{"formula": "Fe", "sg": "I4/mmm", "xc": "DFT-PBEsol", "mean density of states in a window of roughly ±0.4 eV centred on EF [states/eV per atom]": 1.321, "largest on-site spin moment [Bohr magnetons]": 1.262, "experiment": "Fe (fcc, Fm-3m): ordered moment 0.7 μB (for Fe, metastable fcc phase)"}
{"formula": "Al3C6Ta4", "sg": "P6_3/mmc", "xc": "MACE-MPA-0 (machine-learned potential)", "cell volume per atom [Å³ per atom]": 11.2}